compound & space group & theory & formation energy [eV/atom] \\
\hline
rhombohedral ZrVN$_2$ & R$\bar{3}$m, no. 166 & PET-OMAD-S (machine-learned potential) & -1.49 \\